Computed values

* Cu (copper) in #225, unsupported 0.72-nm-thick nanosheet with (100) faces, made, 4 atomic layers, with 7.8 Cl atoms/nm² adsorbed in an ordered layer on the top face: PBEsol on rescaled r2SCAN geometries (remark: this method missed its lab check on elements' work functions) work function Φ averaged over both faces 4.91 eV
* calcium-doped Hf0.5Zr0.5O2 in the polar Pca2_1 phase, Ca on 3.12% of cation sites with compensating V_O on 1.56% of O sites, stress-free, one quasi-random Zr16Hf15CaO63 cell: r2SCAN+rVV10 (remark: not checked against measurements) Hill bulk modulus, BH 216 GPa, shear modulus G (VRH) 107 GPa
* slab model of the orthorhombic Pbcn Hf0.5Zr0.5O2 (001) surface (free-standing, 6 cation layers), indexed on a 5.0 × 5.7 × 5.2 Å cell, Hf and Zr in alternate planes, with 1 H2O taken up on each face per 28 Å² cell: one-shot HSE06 on r2SCAN+rVV10 orbitals and geometries (remark: not checked against measurements; sensitive to the arrangement of H; the k-mesh can miss a band edge) ionization energy averaged over both surfaces 7.23 eV, electron affinity χ (two-surface average) 1.34 eV, calculated energy band gap (counting any surface states) 5.89 eV
* diamond-cubic Ge in Fd-3m, interstitial F next to interstitial H, at the measured lattice, charge 0, C3v symmetry: GGA-PBEsol (remark: the structure may be metastable in r2SCAN) d_min(H–Ge) at the defect (64-atom host supercell, 1 k-point) 1.572 Å, F-Ge bond distance at the defect in the 64-site cell with one k-point 1.919 Å
* the gas-phase reaction SiI4 + HF → SiFI3 + HI: PBE0-D3(BJ) (remark: not checked against measurements; the barrier from the reactants' complex may be much higher) ΔH^‡ at 298 K for one step, referenced to isolated reactants 118.7 kJ/mol, ΔS_act at 298 K, 1 bar (one step, reactants at infinite separation) -120 J/(mol K)
* α-quartz silica, defect pair of Al on the Si site and C on the Si site, charge +1, spin 1, about C1 symmetry, nucleus: Si with 4 O at 1.60 to 1.66 Å, 1.66 Å from the atom with the most spin: PBEsol on HSE06 geometries site spin magnetisation (Voronoi-cell integration) -0.008 electrons
* the reaction cyclo[CH2CH2CH2CHCH]* → cyclo[CH2CH2CHCHCH]* + H* on Si-terminated tetragonal MoSi2(112): optB88-vdW//rev-vdW-DF2 (remark: the same calculation in rev-vdW-DF2 missed its lab check) barrier height from the adsorbed reactant to the transition state 0.87 eV, transition-state energy referenced to the vapor-phase reactant -0.52 eV
* surface-fluorinated monoclinic HfO2(-111) (F coverage: 18.3 atoms/nm²), reaction Hf(CF3COO)* + 3 F* → Hf vacancy + HfF3(CF3COO)(g) at a top Hf atom (originally bonded to already come out onto the surface, 6.3 Å from its site, and has 6 F), in a rebuilt form of the surface, 1.31 nm² cell: HSE06-D3(BJ)//r2SCAN+rVV10 (remark: not checked against measurements; the surface has many rebuilt forms, and lower ones may exist; the surface is metastable, as it has a lower form) energy to desorb the etch product 2.85 eV
* the gas-phase dissociative electron attachment e⁻ + Hf(OMe)4(PH3) → Hf(OMe)3(PH3)⁻ (as loosely held pieces) + OCH3: ωB97M-V//ωB97X-D3(BJ) (remark: not checked against measurements) 0 K thermochemical limit for the reaction 4.69 eV
* Rh2Si in #62, Si-on-Rh antisite, the 4c Rh site whose nearest neighbor is Si at 2.39 Å: PBEsol + dilute-defect thermodynamics (remark: not checked against measurements) E_f,eff (low T, stoichiometric composition) 2.67 eV
* strained Al0.25Ga0.75N/GaN(0001) heterojunction with pseudomorphic Al0.25Ga0.75N, interface 1, the Ga face, (0001), of GaN against Al0.25Ga0.75N: HISS (remark: the alloy is an ordered stand-in; not checked against measurements) conduction band offset (CBM of Al0.25Ga0.75N less that of GaN) 0.30 eV
* conversion of one RuCl4(g) with 2 CH3OH(g) to Ru(s), releasing 2 HCHO(g) and 4 HCl(g): CCSD(T) with measured sublimation enthalpies reaction enthalpy ΔH at T = 298 K -1.02 eV
* an isolated pair of neutral V and Ga atoms, lowest electronic state found, relative to the separate atoms: scalar-relativistic CCSD(T) (remark: not checked against measurements) pair potential V(r) at r = 2.2 Å -0.704 eV
* gas-phase dissociative electron attachment e⁻ + SiBr(NMe2) → SiBr + NMe2⁻: r2SCAN-D4//ωB97X-D3(BJ) (remark: not checked against measurements) 0 K thermochemical limit for the reaction 3.35 eV
* a shorted capacitor of tetragonal (P4mm) PbTiO3 (001) between Pt(001) electrodes, 17 cation planes thick, ending in PbO, fcc Pt strained to fit the film, abrupt single-domain model, with La in place of all the outermost cations at its top interface: TASK on r2SCAN+rVV10 geometries (remark: not checked against measurements; carriers spilled into the film in r2SCAN+rVV10, so barriers and fields reflect a pinned band edge, not the interface; a band edge is near the Fermi level in r2SCAN+rVV10, so carriers may spill into the film) change in mean electron barrier of both interfaces on polarization reversal (Pup − P_down) -1.19 eV
* a regular Si-O bond near the interface of SiO2 on Si0.75Ge0.25(001) strained to Si, 0.6 Å into the Si0.75Ge0.25 from interface 1, total charge 0, reaction: Si-O + H2O → Si-OH + H-O: r2SCAN + harmonic transition-state theory (remark: one path at one site in one model; the products have a lower arrangement; only H's modes are counted; no tunnelling; not checked against measurements) kinetic isotope effect on the reverse rate constant, kH/kD, at 125 °C 3.3, kinetic isotope effect on the reverse rate constant, kH/kD, at 400 °C 2.2
* BN (boron nitride) in #216, Zr substituting for B at the (111) coherent twin boundary, a rotation twin, charge +1: r²SCAN (remark: not checked against measurements) dopant segregation energy at the site closest to the fault plane, taken from the side of the polar fault with the lower dopant energy, negative values meaning segregation is favored -0.126 eV, dopant segregation energy at the most favorable site near the fault, taken from the side of the polar fault with the lower dopant energy, negative values meaning segregation is favored -0.598 eV
* the aqueous reaction HF + H15FOSi10 (SMILES O[Si]1(F)[SiH]2[SiH2][SiH]3[SiH2][SiH]([SiH2]2)[SiH2][SiH]1[SiH2]3) → H16F2OSi10 (SMILES O[Si](F)(F)[SiH]1[SiH2][SiH]2[SiH2][SiH2][SiH2][SiH]([SiH2]2)[SiH2]1), undissociated molecules at 1 mol/L in pure water, no explicit solvent: DLPNO-CCSD(T)/CBS//B3LYP-D4 plus ωB97M-V/SMD solvation (remark: checked against only a few measurements; the continuum hydrates HF too weakly) reaction free energy at 25 °C -103.3 kJ/mol
* amorphous In-Ga-Zn oxide (In:Ga:Zn = 2:1:3), Zn atom (bonded to 4 O; 3.06 Å from the defect) at interstitial H (charge -1; as a hydroxyl; nearest metals Zn at 2.4 Å, Zn at 2.5 Å, In at 2.6 Å, In at 2.6 Å and In at 2.7 Å): HSE06 on r2SCAN geometries (remark: such values missed their lab check; a learned potential made the glass; metals trap two of the electrons, and in HSE06 such forms are almost never as stable as charge +1; includes a lasting rearrangement of the glass) ⁶⁷Zn quadrupolar coupling constant C_Q 13.5 MHz
* bare RuAl(110), Ti atom (in I3Ti; bonded to 3 I, and to 2 Ru and 2 Al of the surface) of reacted TiI4 (split into I3Ti (on Al and Ru) and I (on Al and Ru)), coverage 1.00 per nm²: RPBE ΔSCF on r2SCAN+rVV10 geometries (remark: its lab check passed, but had no case like this; its calibration, in a metal, may not carry over; other products may be lower; less sure for a transition metal in a compound) Fermi-referenced Ti 2p3/2 XPS binding energy calibrated to a single measured peak 454.50 eV
* beta-PdZn in #123: LAK (remark: not checked against measurements) ρλ along the a axis at constant λ 14.4 ×10⁻¹⁶ Ω m², ρ₀λ product along c (constant mean free path approximation) 7.34 ×10⁻¹⁶ Ω m², orientation-averaged ρ₀λ figure of merit in the constant-mean-free-path approximation 10.9 ×10⁻¹⁶ Ω m²
* InGaZnO4 glass, reaction Zn-O + H2O → Zn-OH + H-O of one molecule with one Zn-O bond, at one 1.97 Å bond picked for a low transition state, with the attacked Zn bonded to 4 O, and the leaving O to 2 Zn and 2 In at angles of 84°, 113° and 166° to the bond: PBE0-D3(BJ) on r2SCAN+rVV10 geometries (remark: a learned potential made the glass) calculated Eg(Γ) before the molecule arrives 3.34 eV, calculated Eg (supercell, Γ, pre-reaction complex) 3.28 eV
* clean Mo(110) surface, inhibitor layer of benzoic acid (bound by PhCOOH → C7H5O2* + ½ H2), 1.54 nm² cell: RPBE//r2SCAN+rVV10 (remark: r2SCAN+rVV10 missed its lab check on layers' densities and losses) saturation coverage θ_sat (filled until no sites remain or further molecules gain over 2.0 eV less than the first) 2.0 molecules per nm²
* TaN (tantalum nitride) in #187, free-standing [0001] NW (diameter 0.44 nm), 4 atoms per repeat, as Ta2N2: r²SCAN (remark: this method missed its lab check on elements' work functions; magnetic here, unlike the bulk, perhaps spuriously) work function Φ 4.73 eV